Calculated properties

Compound & Method & Remark & Mean Born charge (Al) [e] & Mean Born charge (B) [e] & Mean Born charge (Ca) [e] & Mean Born charge (O) [e] & Mean Born charge (Si) [e] \\
\hline
amorphous (Al2O3)0.488(CaO)0.272(B2O3)0.112(SiO2)0.128 & r2SCAN+rVV10 & a learned potential made the glass & 2.67 & 2.13 & 2.36 & -1.77 & 3.03 \\